First-principles data

formula & symmetry & system & method & remark & result \\
\hline
Ce2Cl5F2 & Cmmm & - & r2SCAN+U & the magnetic order is undecided & net spin moment 0.11 μ_B/atom \\
CaLaMgTaO6 & P21 & - & DFT (r2SCAN) & - & net spin moment 0.00 μ_B/atom \\
BaMgPb & P4/nmm & - & DFT (r2SCAN) & - & formation energy -0.65 eV per atom \\
Be4Sn5As4 & F-43m & - & DFT (r2SCAN) & - & density 1.56 g cm⁻³; decomposition energy (negative if stable) 847 meV per atom; cohesive energy 2.59 eV per atom \\
magnesium metagermanate & C2221 & - & a fit to the RPA's screening (on r2SCAN's bands) & - & screening wave vector 1.33 Å⁻¹ \\
CBi2 & P4/mmm & - & r2SCAN+rVV10 & - & V/N 26.3 Å³/atom \\
ZnAlCrO4 & Imma & (001) surface & r2SCAN+U & - & surface energy σ 1.63 J m⁻² \\
InC2 & P21/m & - & r2SCAN+rVV10 & - & density 4.56 g cm⁻³; decomposition energy (negative if stable) 101 meV per atom; cohesive energy 5.92 eV per atom; DOS at the Fermi level 0.22 per eV per atom \\
LuFeCo & Imma & - & DFT (r2SCAN) & - & largest atomic magnetic moment 2.66 Bohr magnetons; magnetization 0.82 T; absolute spin polarisation at the Fermi level 34 %; magnetic energy difference ΔE = E_other − EFM (lowest-energy other order) 136 meV per magnetic atom \\
Ti17CrO3 & R3m & double counting: fixed, bands: r2scan, kelvin: 600 & r2SCAN+DMFT at 600 K with a fixed double counting & - & DMFT magnetic-ion character of the band-edge states (lesser of the two edge values, 0 if there is no gap or a broad band defines it) 0.00 % \\
BaLaV2O6 & P2 & - & r2SCAN+U & - & formation energy -3.09 eV per atom \\
anatase-type zirconium oxide & - & - & r2SCAN+U & - & net spin moment 0.00 μ_B/atom \\